Computed values

[HSE06+D3(BJ)] 1T-VS2 (P-3m1), Sc substituting for V, 1 in 9 (remark: doubtful: the k-mesh, or the interpolation on it, may be too coarse): net spin moment of the cell = 7.96 μB
[GGA-PBEsol] Ga7Te10 (R32, No. 155), substitutional C on the Ga site (site 1 of 3), 1 out of 14 (remark: doubtful): net spin moment of the cell = 0.238 μB, largest spin moment on one atom = 0.034 μB
[GGA-PBEsol] scheelite-type zirconium silicate, substitutional Au on the Zr site, Au doping level: 25%: net spin moment of the cell = 1 μB, largest spin moment on one atom = 0.373 μB
[HSE] Al5Ga3N7P (P3m1, No. 156), substitutional Cd on the Al site (site 1 of 5), 1 out of 15 (remark: doubtful): net spin moment of the cell = 0.000 μB, largest spin moment on one atom = 0.000 μB
[r²SCAN] M'-yttrium tantalate, substitutional Sr on the Y site, 1 out of 4: net spin moment of the cell = 0.960 μB, largest spin moment on one atom = 0.090 μB
[r2SCAN+rVV10] CsCl-type AlPd, substitutional Co on the Al site, 1 out of 16 (remark: doubtful): net spin moment of the cell = 2.062 μB
[r²SCAN] FeMgCs2C6N6 (Fm-3m, No. 225), neutral N monovacancy, 32-atom supercell: net spin moment of the cell = 1.001 μB, largest spin moment on one atom = 0.403 μB
[DFT-LDA] AlPtMnTi (F-43m, No. 216), substitutional Ir on the Pt site, 1 out of 8 (remark: doubtful: the moment doesn't fit the electron count, so bands are partly filled on this k-mesh): net spin moment of the cell = 0.781 μB, largest spin moment on one atom = 0.821 μB
[r2SCAN+D3(BJ)] beta-Y2Si2O7 (C2/m), Zn substituting for Si, 1 in 6: net spin moment of the cell = 2 μB, largest spin moment on one atom = 0.465 μB
[DFT-LDA] Cd3AsCl2Br (Pm, No. 6), substitutional S on the Cl site (2-fold site), 1 out of 8 (remark: doubtful): net spin moment of the cell = 0.000 μB, largest spin moment on one atom = 0.000 μB
[DFT-LDA] Ga2Cd3GeO8 (Cm, No. 8), neutral Cd monovacancy (site 2 of 3), 28-atom supercell: net spin moment of the cell = 2 μB, largest spin moment on one atom = 0.649 μB
[GGA-PBEsol] magnesium pyrosulfate (P-1, No. 2), substitutional Sb on the Mg site (site 1 of 2), Sb doping level: 25%: net spin moment of the cell = 1 μB, largest spin moment on one atom = 0.315 μB
[SCAN+rVV10] double perovskite TiLa2MgO6, substitutional Si on the O site (site 3 of 3), 1 out of 24: net spin moment of the cell = 2 μB, largest spin moment on one atom = 0.466 μB
[DFT-LDA] SnMo3S5Se3 (P3m1, No. 156), neutral Se-on-Mo antisite defect (next to 6 S), 36-atom supercell: net spin moment of the cell = 0.000 μB, largest spin moment on one atom = 0.000 μB
[ωB97X] wurtzite boron nitride, substitutional Cu on the B site, 1 out of 24: net spin moment of the cell = 2 μB, largest spin moment on one atom = 0.788 μB
[GGA-PBEsol] Cu2SrO2 (I41/amd, No. 141), substitutional Pt on the Cu site, 1 out of 12 (remark: doubtful): net spin moment of the cell = 0.456 μB, largest spin moment on one atom = 0.101 μB
[GGA-PBEsol] Sc2ZnSnN4 (Pm), neutral N vacancy (next to 3 Sc and 1 Sn), 32-atom cell (remark: doubtful: the moment doesn't fit the electron count, so bands are partly filled on this k-mesh): net spin moment of the cell = 0.824 μB, largest spin moment on one atom = 0.052 μB
[r²SCAN] Ba2Ca2PBiO (I4mm, No. 107), neutral interstitial Ca, 35-atom supercell (remark: doubtful: the moment doesn't fit the electron count, so bands are partly filled on this k-mesh): net spin moment of the cell = 1.5 μB, largest spin moment on one atom = 0.113 μB
[r2SCAN+rVV10] orthorhombic copper germanate, substitutional Mn on the Cu site, 1 out of 6 (remark: not the ground state): net spin moment of the cell = 8.002 μB, largest spin moment on one atom = 3.430 μB
[Hartree-Fock] K2AuMnBr6 (P-1), Pb substituting for K, 1 in 6: net spin moment of the cell = 13 μB
[r2SCAN+D3(BJ)-ATM] β-gallium selenide (P63/mmc, No. 194), substitutional Ir on the Ga site, 1 out of 16 (remark: doubtful): net spin moment of the cell = 0.207 μB, largest spin moment on one atom = 0.125 μB
[optPBE-vdW] ThOHCl (R-3m, No. 166), neutral Cl monovacancy, 32-atom supercell: net spin moment of the cell = 0.999 μB, largest spin moment on one atom = 0.112 μB
[r2SCAN+rVV10] Ir7Ru (Fm-3m, No. 225), substitutional Mn on the Ir site (next to 12 Ir), 1 out of 28 (remark: doubtful): net spin moment of the cell = 2.792 μB
[r2SCAN+rVV10] Lu2Si2O7 (C2/m), Mn substituting for Lu, 1 in 6: net spin moment of the cell = 4 μB, largest spin moment on one atom = 3.535 μB
[HSE] In8FeLa2 (P4/mmm, No. 123), substitutional Ni on the Fe site, 1 out of 4 (remark: not the ground state; doubtful): net spin moment of the cell = 8.585 μB
[r²SCAN] K2Cu3Ge5O14 (P-1), neutral O vacancy (site 1 of 7), 48-atom cell (remark: doubtful): net spin moment of the cell = 6 μB
[r²SCAN] Al4Ga3BN8 (Cm, No. 8), neutral Al monovacancy (site 2 of 3), 32-atom supercell (remark: doubtful: the run may have ended in a false, metastable or unconverged electronic or spin state): net spin moment of the cell = 1 μB, largest spin moment on one atom = 0.543 μB
[MS1] In3Ga4P5As2 (Cm), neutral Ga-on-As antisite (next to 4 Ga), 42-atom cell (remark: doubtful: the moment doesn't fit the electron count, so bands are partly filled on this k-mesh): net spin moment of the cell = 1.109 μB, largest spin moment on one atom = 0.130 μB
[AM05] CsCl-type CoSc, substitutional Hf on the Sc site, 1 out of 16 (remark: doubtful: the moment doesn't fit the electron count, so bands are partly filled on this k-mesh): net spin moment of the cell = 1.966 μB, largest spin moment on one atom = 0.211 μB
[LDA+U] copper metasilicate (Pmma, No. 51), substitutional Sb on the Cu site, 1 out of 8 (remark: not the ground state): net spin moment of the cell = 6 μB, largest spin moment on one atom = 0.676 μB
[LAK] In5NP4 (Cm, No. 8), neutral In monovacancy (site 2 of 5), 30-atom supercell (remark: doubtful: the moment doesn't fit the electron count, so bands are partly filled on this k-mesh): net spin moment of the cell = 1.224 μB, largest spin moment on one atom = 0.147 μB
[r2SCAN+D3(BJ)] Ba2MgAs2 (Ibam), C substituting for As, 1 in 12: net spin moment of the cell = 1 μB